First-principles data

crystal	symmetry	system	method	remark	result
hexagonal ordered Fe₂Ga₀.₅Al₀.₅N	P-6m2	-	optPBE-vdW	-	computed VBM–CBM gap 0.00 eV
C26H12Br4GaS14	P21/m	+1.6% biaxial strain in the (001) plane	SOGGA	-	computed VBM–CBM gap 0.00 eV
monoclinic ordered Ba₀.₅Sr₀.₅O₂	C2/m	-	PBEsol	-	formation energy per atom -2.00 eV atom⁻¹
B3 MgTe	-	-4.5% uniaxial strain along [111]	LDA	-	strong-absorption onset (α = 10 μm⁻¹) 3.427 eV; optical reflectance for 589 nm light 22.27 %; index of refraction at 589 nm 2.788; k at 589 nm 0.006; index of refraction at 193 nm 1.476; k at 193 nm 2.515
tetragonal LaCoSn₆	P4/mmm	-	r²SCAN+rVV10	-	formation energy per atom -0.08 eV atom⁻¹
monoclinic ordered In₀.₂Ga₀.₂Al₀.₆Sb	Cm	-	HSE06	-	computed VBM–CBM gap 1.36 eV
NaSe	Cmce	-	HSE03	-	computed minimum direct energy gap 1.806 eV; hole eff. mass (directional harmonic avg.) 0.895 m0
hexagonal KScTe₂	P6₃/mmc	-	SevenNet-0 (machine-learned potential)	without LO-TO splitting	highest phonon wavenumber at q = 0 (without LO–TO splitting) 193 cm⁻¹
monoclinic Rb₂SrSn₂Se₄	C2/m	on the lattice of Rb2SrSn2S4	r2SCAN	doubtful	hole eff. mass (directional harmonic avg.) 0.671 m0
Ru2CoAl4	P4/mmm	-	rev-vdW-DF2	-	density of electronic states g(E) within roughly 0.2 eV on either side of the Fermi level 0.293 states/eV per atom
tetragonal Ag₂LiSbSe₄	I-42m	-	PBEsol	without LO-TO splitting	highest phonon wavenumber at q = 0 (without LO–TO splitting) 306 cm⁻¹
trigonal ordered Sn₀.₃₁₂₅Ge₀.₆₂₅Si₀.₀₆₂₅	P3m1	-	MACE-MPA-0 (machine-learned potential)	-	Hill shear modulus 24.81 GPa; Young's modulus (Voigt–Reuss–Hill average) 65.22 GPa; second-order elastic constant C11 92.27 GPa; second-order elastic constant C12 42.94 GPa; second-order elastic constant C13 37.08 GPa; second-order elastic constant C33 109.3 GPa
trigonal Sr₃Al₃Si₂NbO₁₄	P321	-	HSE06	doubtful: it includes the strain energy of another functional's geometry	formation energy per atom -3.18 eV atom⁻¹
trigonal NbW₃S₃Se₅	P3m1	-	vdW-DF-cx	-	density of electronic states g(E) within roughly 0.4 eV on either side of the Fermi level 0.240 states/eV per atom
orthorhombic ordered CsMg₀.₅Zn₀.₅AgS₂	C222	-	HSE06	-	V/N 27.7 Å3/atom
trigonal Al₃B₃N₄As₂	P3m1	-1% biaxial strain in the (0001) plane	rev-vdW-DF2	-	density of electronic states g(E) within roughly 0.4 eV on either side of the Fermi level 0.098 states/eV per atom; strain energy 2.452 meV atom⁻¹; ⟨σ_∥⟩ (tension positive) -3.469 GPa